Calculated properties

Crystal; Space group; Case; Method; Remark; Result
rhombohedral (R3m) InGaZnO4 in which 6.25% of the Zn is replaced by Sb ([Sb] = 7.7×10²⁰ cm⁻³); -; crystal with separate Ga and Zn layers, neutral dopants in a periodic supercell, undoped r2SCAN lattice parameters, Cs site symmetry, without SOC; TASK on r2SCAN geometries; the same calculation in HSE06 missed its lab check; "optical effective mass along c (undoped host with as many electrons in rigid bands) 0.414 m_e; optical effective mass perpendicular to c (undoped host with as many electrons in rigid bands) 0.396 m_e"
Cu; Fm-3m; free-standing 1.86 nm thick (111) film, 9 layers of atoms, upper face decorated with ordered fluorine adatoms at an areal density of 9 nm⁻²; PBEsol on rescaled r2SCAN geometries; -; density of states at the Fermi level (per atom of the conductor) 0.308 states/(eV atom)
a Ga vacancy near the interface of Al2O3 on GaN(0001); -; 6.1 Å into the GaN from interface 1, the Ga face, (0001), of GaN against Al2O3, at a site bonded to 4 N; TASK; "one site in one model; a metastable level in HSE06; the defect moves or rebonds away from this site; not converged with the cell's size; the same calculation in HSE06 missed its lab check"; transition level above valence band of GaN (+3/0) 0.20 eV
gas-phase reaction [InH2(NMe2)]2 → 2 InH2(NMe2); -; -; a collision-limit estimate on CCSD(T)//PBE0-D3(BJ); not checked against measurements; "log10 of an upper bound on the high-pressure rate constant in s⁻¹ (200 °C) -3.2; log10 of an upper bound on the high-pressure rate constant in s⁻¹ (300 °C) 0.8; log10 of an upper bound on the high-pressure rate constant in s⁻¹ (400 °C) 3.5"
a free-standing (110) film of 8 cation layers cut from monoclinic (P21/c) ZrO2; -; with 4 H2O taken up on each face per 39 Å² cell; r2SCAN+rVV10; "not checked against measurements; some molecules are loosely bound and turn easily; sensitive to the arrangement of H; the k-mesh can miss a band edge"; electron affinity (from the bulk band edge, mean of both faces) 2.65 eV
H atom transfer from adsorbed CH3C(CH3)N to the Si-terminated CoSi2(111) surface, leaving CH3C(CH2)N*; -; -; harmonic transition-state theory on rev-vdW-DF2; this method missed its lab check on barriers; "log10 of the forward rate constant in s⁻¹ (200 °C) -1.8; log10 of the forward rate constant in s⁻¹ (300 °C) 0.6; log10 of the forward rate constant in s⁻¹ (400 °C) 2.3; log10 of the backward rate constant in s⁻¹ (300 °C, per site at unit coverages) 1.0"
gaseous C2F2; -; name: difluoroacetylene; CCSD(T)//ωB97X-D3(BJ); not checked against measurements; anion vertical detachment energy 2.04 eV
gaseous ClCO; -; name: chloroformyl radical; r2SCAN-D4//ωB97X-D3(BJ); not checked against measurements; "vertical ionization energy 10.28 eV; vertical electron affinity 1.27 eV; adiabatic electron affinity (the anion is in loosely held pieces) 3.00 eV; anion vertical detachment energy (the anion is in loosely held pieces) 3.74 eV"
dissociative electron ionisation of an isolated SiClBr3 molecule giving neutral SiBr3, Cl⁺ and 2 outgoing electrons; -; -; ωB97M-V//ωB97X-D3(BJ); not checked against measurements; thermochemical threshold energy at 0 K 17.55 eV
bare Ru(0001) slab; -; "reaction Ru(chd)(CO)3 → Ru(chd)(CO)2* + CO* (Ru(chd)(CO)3 = tricarbonyl(1,3-cyclohexadiene)ruthenium) at a full inhibitor layer of acetic acid (bound by AcOH → C2H3O2* + ½ H2; 7.6 per nm²), slab cell with a surface area of 1.57 nm²"; optB88-vdW//r2SCAN+rVV10; "not checked against measurements; a surface atom is drawn up, over an unknown barrier; the inhibitors move aside, over an unknown barrier; the top may be a constrained point on the way into the layer"; "transition-state energy (relative to the separated reactants) 3.28 eV; shift of the transition-state energy by the inhibitor (inhibited less uninhibited surface, each at its best site) 6.51 eV"
3C polytype of SiC (F-43m) with aluminum substituting for 3.12% of the carbon at a dopant density of 1.5×10²¹ cm⁻³; -; periodically doped with neutral impurities, r2SCAN cell parameters from before doping, excluding SOC; HSE06 on r2SCAN geometries; "not checked against measurements; the valence band edge is ill-defined"; "calculated mean energy of the second-lowest majority-spin impurity band in the gap (above the valence band edge) 1.11 eV; calculated bottom of the second-lowest majority-spin impurity band in the gap (above the valence band edge) 0.94 eV; calculated top of the second-lowest majority-spin impurity band in the gap (above the valence band edge) 1.22 eV; filling of the second-lowest majority-spin impurity band in the gap 100 %; share on Al of the second-lowest majority-spin impurity band in the gap 19 %; share on Al's neighbors of the second-lowest majority-spin impurity band in the gap 29 %"
H2O2 oxidation of the Ge–Ge linkage of GeH2F-GeH3 (a molecular model of germanium) in water; -; 3 more waters included explicitly, 1 mol dm⁻³ etchant, oxidation proceeds stepwise; r2SCAN-D4/SMD//B3LYP-D4; this method missed its lab check; "Gibbs energy of the reactant complex relative to the separated reactants (25 °C) 24.4 kJ/mol; Gibbs energy of the intermediate relative to the separated reactants (adduct, 25 °C) 53.0 kJ/mol; Gibbs energy of the second transition state relative to the separated reactants (2 Ge-O bonds form, Ge-Ge breaks and O-O breaks, 25 °C) 81.8 kJ/mol; Gibbs energy of the product complex relative to the separated reactants (25 °C) -345.3 kJ/mol"
alpha-Al2O3; -; H_i defect, charge state +1; DFT-r2SCAN; -; "Bader charge of Al (one atom 2.3 Å from the defect's centre) 2.51 e; Bader charge of Al (one atom 2.4 Å from the defect's centre) 2.51 e; Bader charge of O (mean over 3 atoms 2.6 Å from the defect's centre) -1.67 e; Bader charge of Al (one atom 2.6 Å from the defect's centre) 2.51 e; Bader charge of Al (one atom 2.9 Å from the defect's centre) 2.51 e; Bader charge of O (one atom 2.9 Å from the defect's centre) -1.67 e"
Na2Ca2Ta3O10; I4/mmm; crystal structure from r2SCAN; r2SCAN + spin-orbit coupling + Boltzmann transport with a constant mean free path; not checked against measurements; "transverse orbital magnetoresistance Δρ/ρ (averaged over three axes, with field times mean free path at 100 T nm) 0.95 %; transverse orbital magnetoresistance Δρ/ρ (averaged over three axes, with field times mean free path at 1000 T nm) 61 %; longitudinal orbital magnetoresistance Δρ/ρ (averaged over three axes, with field times mean free path at 100 T nm) 0.010 %; longitudinal orbital magnetoresistance Δρ/ρ (averaged over three axes, with field times mean free path at 1000 T nm) 0.26 %"
β-Si3N4; P63/m; C_Si–C_Si center, charge +1, Cs symmetry, local vibrational mode: the highest of 5, mainly a stretch of N-C; DFT-r2SCAN; -; "share of the mode's kinetic energy (on the defect's C with the shorter distance to its nearest N) 0.62; share of the mode's kinetic energy (on an N 1.37 Å from the defect's C) 0.26; share of the mode's kinetic energy (on an N 1.41 Å from the defect's C, the higher in share of 2 such) 0.02; share of the mode's kinetic energy (on an N 1.41 Å from the defect's C, the lower in share of 2 such) 0.02; angle of the motion from the c axis (for the defect's C with the shorter distance to its nearest N) 89 degrees"
CH3CH* → CH2CH* + H* on Co(0001); -; -; rev-vdW-DF2; -; "C-H distance in the transition state (breaking bond) 1.52 Å; magnitude of the transition state's imaginary frequency (rigid slab) 891 cm-1; net Bader charge on the adsorbate in the transition state -0.50 e; zero-point correction to the forward barrier -0.12 eV"